Simulation summary

| crystal | space group | case | functional | remark | result |
|---|---|---|---|---|---|
| zincblende gallium arsenide | - | point defect V_Ga, net spin moment: 3 μB for charge 0, 2 μB for charge -1 | DFT (r2SCAN) | the spin is unsure; from an extrapolated curve; such values missed their lab check | relaxation energy in charge state 0, from the equilibrium geometry of charge state -1 0.18 eV; dimensionless Huang–Rhys coupling constant S for the defect relaxing in charge state 0 from its charge -1 geometry 16 |
| t-zirconia | - | point defect Ce_Zr | DFT (r2SCAN) | - | Q_Bader(Ce), q = +2 2.43 e; Q_Bader(Ce), q = 0 2.42 e; Q_Bader(Ce), q = -1 2.13 e |
| hydroxylated (0001) surface of wurtzite ZnO with 5.6 bridging OH groups per nm² | - | O atom (bonded to Mo, and to Zn of the surface) of intact adsorbed MoO2Cl2, adsorbate coverage of 0.92 per nm² | PBEsol ΔSCF on r2SCAN+rVV10 geometries | not checked against measurements; the slab has an unscreened polarization field; partly dissociated, with a bond stretched by over 18%; a bond of the surface opens | O 1s binding energy shift relative to O bonded to Mo in gas-phase MoO2Cl2 -4.46 eV |
| cadmium telluride (CdTe) | F-43m, No. 216 | 1/2[1-10](111) slip, shuffle set | DFT (r2SCAN) | not checked against measurements | γ_usf with in-plane atomic positions held fixed and relaxation along the plane normal 485 mJ/m²; fractional slip displacement at the energy maximum, relaxed only along the plane normal 0.5; peak restoring shear stress from the GSFE curve, normal-only relaxation 3.57 GPa |
| a free-standing (010) film of 9 cation layers cut from β (C2/m) Ga2O3 | - | indexed on a 12.2 × 3.0 × 5.8 Å cell, bare | r2SCAN+rVV10 | not checked against measurements | ⟨q_Bader⟩ of cations in cation layer 1 (surface layer = 1, average of both faces) 1.88 e; ⟨q_Bader⟩ of cations in cation layer 2 (surface layer = 1, average of both faces) 1.92 e; ⟨q_Bader⟩ of cations in cation layer 3 (surface layer = 1, average of both faces) 1.95 e; ⟨q_Bader⟩ of cations in cation layer 4 (surface layer = 1, average of both faces) 1.95 e; ⟨q_Bader⟩ of cations in cation layer 5 (surface layer = 1, average of both faces) 1.95 e |
| aluminum (Al) | Fm-3m, No. 225 | Co solute–vacancy exchange jump into a neighboring Al site, hop length 2.83 Å, hop vector (0, 0.5, 0.5) in units of the lattice vectors a, b, c | r2SCAN + a wind-force scattering model | this method missed its lab check; rough, as its electronic state may switch along the path; the functionals differ widely | K (= Z*_w·ρ, j ∥ jump direction, negative along the electron flow) -438 μΩ cm |
| nitrogen-on-oxygen substitutional defect in InGaZnO4 (amorphous, low density, 4.75 g/cm³) | - | first shell of the O site before the defect is introduced: Zn at 2.06 Å, In at 2.07 and 2.09 Å | DFT (r2SCAN) | a learned potential made the glass; not checked against measurements, and a related check on crystals missed; one site in one model | transition level (+/−) above E_v 0.37 eV |
| an O vacancy near the interface of amorphous Al2O3 on amorphous InGaZn4O7 | - | 6.7 Å into the amorphous InGaZn4O7 from interface 2, total charge 0, reaction: the O vacancy + H2 → 2 H on its cations | r2SCAN + transition-state theory with a kT/h prefactor | one path at one site in one model; not checked against measurements | base-10 logarithm of the zero-point-corrected forward rate in s⁻¹ at 125 °C 5.1; base-10 logarithm of the zero-point-corrected forward rate in s⁻¹ at 400 °C 8.5 |
| hydrolysis of the Si–O bond of Si(OSiH3)2(CH3)-OSiH3 (a low-k organosilicate cluster model) in aqueous solution | - | pure water, 3 explicit water molecules added, via the associative pathway | r2SCAN-D4/SMD//B3LYP-D4 | this method missed its lab check; in ωB97M-V/SMD it lies below a neighboring minimum, so is no barrier from that side | Gibbs energy ΔG of transition state 2 (transfer of hydrogen) relative to the infinitely separated reactants at 25 °C 93.0 kJ/mol |
| gas-phase dissociation Ta(O)Me3⁻ → TaMe3⁻ + O | - | - | ωB97M-V//ωB97X-D3(BJ) | not checked against measurements; a ground state's spin is unsure | dissociation energy D_0 8.56 eV |
| zincblende indium phosphide | - | migration of the oxygen interstitial, path: the lowest for long-range travel, charge 0 | DFT (r2SCAN) | this method missed its lab check | lowest eigenvalue of the saddle-point elastic dipole tensor relative to the orientation-averaged ground state (positive for lattice expansion) -2.6 eV; middle eigenvalue of ΔP = P_saddle − ⟨P_ground state⟩, with ⟨ ⟩ the average over orientations (positive for lattice expansion) -2.4 eV; largest principal value of the saddle-point elastic dipole tensor relative to the orientationally averaged ground-state dipole tensor (positive for lattice expansion) 0.7 eV |
| amorphous In-Ga-Zn oxide (In:Ga:Zn = 1:2:1) | - | In atom (bonded to 6 O; 2.91 Å from the defect) at interstitial H (charge +1; as a hydroxyl; nearest metals In at 2.7 Å, Ga at 2.9 Å, In at 2.9 Å, Ga at 3.2 Å and Ga at 3.3 Å) | LAK on r2SCAN geometries | such values missed their lab check, which had only other elements; a learned potential made the glass; includes a lasting rearrangement of the glass | ¹¹⁵In nuclear quadrupole coupling constant (C_Q) -151 MHz |
| gas-phase reaction TaI4 → TaI3 + I | - | - | a collision-limit estimate on PBE0-D3(BJ) | not checked against measurements | log10 k_∞ (s⁻¹), upper bound, 200 °C -15.7; log10 k_∞ (s⁻¹), upper bound, 300 °C -9.9; log10 k_∞ (s⁻¹), upper bound, 400 °C -5.8 |
| monoclinic hafnium oxide | P21/c, No. 14 | point defect V_Hf, total magnetic moment 1 μB for q = -1 and 0 μB for q = -2, metastable configuration at q = -2 | HISS | one charge is never the lowest (negative U); one vibration describes it poorly; such values missed their lab check | dimensionless Huang–Rhys coupling constant S for the defect relaxing in charge state -1 from its charge -2 geometry 86; accepting-mode phonon energy ħΩ for charge state -1, along the -1/-2 configuration coordinate 20 meV; dimensionless Huang–Rhys coupling constant S for the defect relaxing in charge state -2 from its charge -1 geometry 63; accepting-mode phonon energy ħΩ for charge state -2, along the -1/-2 configuration coordinate 30 meV; PL band width W(0 K) for electron capture by the -1 state 0.49 eV |
| stack of ZrO2 (monoclinic, (010) orientation) between TiN(001) electrodes with its oxygen content raised by 5.5 atoms/nm² | - | O atom (bonded to 1 Ti at 1.91 Å and 2 Zr at 2.07 to 2.14 Å; bonded to the added Ti; 4.3 Å into the monoclinic ZrO2(010) from the electrode's outer plane) at Ti on Zr's site (3.0 Å into the monoclinic ZrO2(010) from the electrode's outer plane) in a stack | r2SCAN ΔSCF | atoms' shifts narrowly missed their lab check; one small model of the interface; the shift's zero is unsure by a few tenths of an eV | O 1s core-level shift relative to the mean binding energy 3 to 5.5 Å from the metal in defect-free monoclinic ZrO2(010) -0.41 eV |
| surface reaction Mo(CH3)Br3* + H* ⟶ MoBr3* + CH4* on the Mo(110) slab | - | - | rev-vdW-DF2 | this method missed its lab check; the path may rise further; only an estimate, as no saddle converged; a reactant or product has no intact minimum | transition-state energy relative to the separately adsorbed reactants 1.06 eV |
| indium zinc oxide (amorphous, 1 In per 1 Zn) | - | In atom (bonded to 6 O; 3.00 Å from the defect) at interstitial H (charge -1; as a hydroxyl; nearest metals Zn at 2.4 Å, Zn at 2.4 Å, Zn at 2.5 Å, In at 2.7 Å and In at 3.0 Å) | LAK on r2SCAN geometries | such values missed their lab check, which had only other elements; a learned potential made the glass; it may ionize in a larger cell; metals trap two of the electrons, and in HSE06 such forms are almost never as stable as charge +1 | ¹¹⁵In nuclear quadrupole coupling constant (C_Q) -315 MHz |
| bare Ru(0001) | - | surface Ru atom (bonded to 9 Ru, and to C and W of the adsorbate; level with the adsorbate-free surface's top heavy atom; one of 2 alike) beside the adsorbed product of the step W(CO)5* → W(CO)4* + CO* (earlier: W(CO)6 dissociates at its bond to CO), coverage 0.99 per nm² | PBEsol ΔSCF on r2SCAN+rVV10 geometries | its lab check passed, but had no case like this; the product may have lower forms | BE(Ru 3d5/2) relative to the Fermi edge with single-line experimental calibration 279.83 eV; Ru 3d5/2 core-level shift with respect to the substrate line -0.17 eV |
| MnP-structured RhSi(010) dosed with 15.6 O atoms per nm² at random positions and annealed | - | averaged over 2 configurations, surface cell area 142 Å² | LAK + Boltzmann transport | the same calculation in r2SCAN missed its lab check on pure metals | 1 - p (0 for a specular surface) 0.896; excess resistivity × film thickness per surface, thick-film limit, mean over current directions 181.72 μΩ cm nm; (ρ − ρ_bulk)·d per surface of a thick film, current parallel to [100] 317.43 μΩ cm nm; (ρ − ρ_bulk)·d per surface of a thick film, current parallel to [001] 46.53 μΩ cm nm |
| amorphous SiO2 with a surface OH density of 4.1 nm⁻² | - | Cl atom (bonded to Al; accepting an H bond from O) of intact adsorbed AlMe2Cl, adsorbate coverage of 0.69 per nm² | r2SCAN+rVV10 | one small patch, and a learned potential made the glass; the surface is metastable, as it has a lower form | d(Cl–Al) 2.23 Å; H···A distance as acceptor A in O–H···A 2.20 Å; height above the topmost non-hydrogen atom of the adsorbate-free surface 1.6 Å |
| fluorite-type CoSi2 | Fm-3m | Pd on Co's site | DFT (r2SCAN) | not checked against measurements | defect relaxation volume 8.3 Å^3; dE_f/dε for biaxial strain in the (001) plane, tension positive -82 meV/%; dE_f/dε (uniaxial stress ∥ [100], tensile ε > 0) -26 meV/% |
| an interstitial O2 molecule in amorphous In-Ga-Zn oxide (In:Ga:Zn = 2:1:3) | - | at a site beside a void where it rests at charge 0 as a triplet O2 molecule, with O bonded to Zn at 2.15 Å, and O bonded to no metal, Fermi level at the conduction band minimum, against O2 gas | DFT (r2SCAN) | a learned potential made the glass; not checked against measurements, and a related check on crystals missed; without dispersion; one site in one model; in a larger cell the conduction band may take its electrons | formation energy at charge -2 0.67 eV |
| clean AlN(10-10) surface | - | surface Al atom (bonded to 3 N, and to N of the adsorbate; 0.1 Å above the adsorbate-free surface's top heavy atom) beside intact adsorbed SiMe3(NMe2), adsorbate coverage of 1.08 per nm² | HSE06 ΔSCF on r2SCAN+rVV10 geometries | its lab check passed, but had no case like this; its calibration, in a metal, may not carry over; at best metastable, as a reacted form is lower | Al 2p3/2 BE (vs. E_vac of the adsorbate-free surface, one-point calibration to experiment) 77.85 eV |
| 4H-SiC(000-1) with bilayer steps and an adsorbed H layer | - | reaction SiH4(g) + H* → SiH3* + H2(g) (exchange with a surface group; the molecule's Si atom gives one of its own H atoms to the leaving group, and takes the surface's) at a surface Si atom at a step's edge, cell cross-section 2.62 nm² parallel to the surface | r2SCAN+rVV10 | not checked against measurements | E_ads before reaction (negative = bound) -0.20 eV; reaction energy from separated reactants to separated products 0.21 eV; pre-desorption reaction energy, from separated reactants to adsorbed products 0.20 eV; desorption energy of the gaseous product 0.02 eV |
| the reaction CH3NH2* → CH3* + NH2* on Si-terminated NiSi2(111) | - | - | r2SCAN+rVV10//rev-vdW-DF2 | not checked against measurements | reaction energy with each species adsorbed separately -1.15 eV |
| rhombohedral barium titanate | - | point defect Hf_Ti, μ_i = μ_i(pure element) for every species | rev-vdW-DF2 with HSE06 band edges | not checked against measurements | defect formation energy at mid-gap -0.90 eV; lowest-formation-energy charge state at midgap 0.00 e |
| fluorinated rutile SnO2(110) surface with F coverage of 9.3 nm⁻² | - | reaction Sn* + 4 F* + 3 SiH4(g) → Sn vacancy + SnH3F(g) + 3 SiH3F(g) at a top Sn atom (originally bonded to 5 O and 1 F), simulation cell with a 1.29 nm² cross-section parallel to the surface | RPBE//r2SCAN+rVV10 | r2SCAN+rVV10 missed its lab check on which materials etch; sensitive to the slab's thickness | overall reaction energy per removed atom 0.56 eV |
| OH-terminated amorphous Al2O3 (7.2 OH nm⁻²) | - | tetrakis(dimethylamido)hafnium adsorbed on a full inhibitor layer of (dimethylamino)trimethylsilane (bound by SiMe3(NMe2) + H* → SiC3H9* + C2H7N; 2.7 per nm²), less one molecule per cell,, cell footprint 1.11 nm² | transition-state theory on HSE06-D3(BJ)//r2SCAN+rVV10 | not checked against measurements; one patch of a glass that a learned potential made; the slab has a lower form; with estimated vibrations | activation energy of non-dissociative desorption at 250 °C (Arrhenius) 1.03 eV; log10 of the rate coefficient for molecular desorption in s⁻¹ at 150 °C 6.8; log10 of the rate coefficient for molecular desorption in s⁻¹ at 250 °C 9.2; log10 of the rate coefficient for molecular desorption in s⁻¹ at 350 °C 10.8 |
| MnI(CO)5(g) dissociating to MnI(CO)4(g) and CO(g) | - | - | PBE0-D3(BJ)//ωB97X-D3(BJ) | not checked against measurements | ΔE_diss(0 K) 1.36 eV |
| reactant complex of the gas-phase ligand exchange Ir(acac)(cod) + BH3 → IrH(cod) + BH2OC(CH3)(CHC(CH3)(O)) | - | singlet; acac: acetylacetonate, cod: 1,5-cyclooctadiene | ωB97X-D3(BJ) | - | r_Ir–O (bond cleaved in the reaction) 2.12 Å; Ir-O Mayer bond order (bond broken by the reaction) 0.65; r_B–H (bond cleaved in the reaction) 1.26 Å; B-H Mayer bond order (bond broken by the reaction) 0.76; Ir–H distance (bond formed in the reaction) 1.94 Å; Mayer bond order (MBO) of the Ir–H bond created during the reaction 0.18 |
| Mo3B2 | P4/mbm | (110) top surface, current along [001], single crystal with fully diffuse surfaces | r2SCAN + a Boltzmann size-effect model | not checked against measurements; its bulk resistivity comes from a calculation that missed its lab check | resistivity at 295 K for a film thickness of 5 nm 39.0 μΩ cm; resistivity at 295 K for a film thickness of 10 nm 33.2 μΩ cm; resistivity at 295 K for a film thickness of 20 nm 30.1 μΩ cm |
| zircon-type ZrSiO4 | - | point defect W_i | DFT (r2SCAN) | the spin is unsure; a lower state may be missing | unpaired-spin count for q = -2 0.0; unpaired-spin count for q = -4 0.0; on-site magnetic moment of W in the +5 charge state, integrated over the PAW sphere 0.76 Bohr magnetons; on-site magnetic moment of W in the +2 charge state, integrated over the PAW sphere 1.60 Bohr magnetons; on-site magnetic moment of W in the +1 charge state, integrated over the PAW sphere 0.90 Bohr magnetons; on-site magnetic moment of W in the -1 charge state, integrated over the PAW sphere 0.82 Bohr magnetons |